Calculated properties

[HSE06] alpha-Al2O3, complex formed by a germanium atom occupying an aluminum lattice site and a silicon atom occupying an aluminum lattice site, charge +1, spin 1/2, about C1 symmetry, nucleus: O with 3 Al at 1.85 to 1.97 Å and 1 Ge at 1.94 Å, 1.94 Å from the atom with the most spin (remark: this charge is never the stable one): ¹⁷O A_iso = -134 MHz, ¹⁷O anisotropic HFCC A_aniso (A∥ = A_iso + 2A_aniso) = -19.7 MHz, N↑ − N↓ in the atom's Voronoi cell = 0.117 electrons, local s-channel spin population (PAW-sphere projection) = 0.015 electrons, local p-channel spin population (PAW-sphere projection) = 0.092 electrons
[r²SCAN on HSE06 geometries] monoclinic ZrO2 in #14, complex formed by a lanthanum atom occupying a zirconium lattice site and a titanium atom occupying a zirconium lattice site, charge 0, spin 1/2, about C1 symmetry, nucleus: O with 3 Zr at 2.06 to 2.14 Å, 2.68 Å from the atom with the most spin (remark: a lower, rearranged state exists; in a test radical the isotropic part was over 25% off the all-electron value): ¹⁷O A_iso = -7.23 MHz, ¹⁷O anisotropic HFCC A_aniso (A∥ = A_iso + 2A_aniso) = -5.57 MHz
[HSE06] monoclinic HfO2 in P21/c, Tc on Hf's site, charge +2, spin 1/2, about C1 symmetry, nucleus: O with 1 Tc at 1.86 Å and 2 Hf at 2.23 to 2.27 Å, 1.86 Å from the atom with the most spin: ¹⁷O A_iso = -3.88 MHz, ¹⁷O anisotropic HFCC A_aniso (A∥ = A_iso + 2A_aniso) = -13.6 MHz, ¹⁷O quadrupole coupling constant = -5.12 MHz, electric field gradient asymmetry parameter = 0.38, N↑ − N↓ in the atom's Voronoi cell = 0.060 electrons, local s-channel spin population (PAW-sphere projection) = 0.001 electrons
[HSE06] rock-salt MgO, complex formed by an aluminum atom occupying a magnesium lattice site and a nitrogen atom occupying an oxygen lattice site, charge +1, spin 1/2, about C2v symmetry, nucleus: O with 1 Al at 1.99 Å and 5 Mg at 2.10 to 2.24 Å, 2.81 Å from the atom with the most spin, mean of 4 alike: ¹⁷O A_iso = -1.85 MHz, ¹⁷O anisotropic HFCC A_aniso (A∥ = A_iso + 2A_aniso) = -2.57 MHz, ¹⁷O quadrupole coupling constant = -1.61 MHz, electric field gradient asymmetry parameter = 0.06, N↑ − N↓ in the atom's Voronoi cell = 0.012 electrons, local p-channel spin population (PAW-sphere projection) = 0.011 electrons
[HSE06] ordered Hf0.5Zr0.5O2 in #7, complex formed by a scandium atom occupying a hafnium lattice site and a strontium atom occupying a hafnium lattice site, polar orthorhombic phase, Hf and Zr in alternate (001) planes, charge 0, spin 1/2, about C1 symmetry, nucleus: O with 1 O at 2.08 Å, 2 Zr at 2.19 to 2.32 Å and 2 Hf at 2.20 to 2.25 Å, 2.08 Å from the atom with the most spin (remark: a lower, rearranged state exists): ¹⁷O A_iso = -73.8 MHz, ¹⁷O anisotropic HFCC A_aniso (A∥ = A_iso + 2A_aniso) = -57.0 MHz, ¹⁷O quadrupole coupling constant = -5.23 MHz, electric field gradient asymmetry parameter = 0.27, N↑ − N↓ in the atom's Voronoi cell = 0.344 electrons, local s-channel spin population (PAW-sphere projection) = 0.011 electrons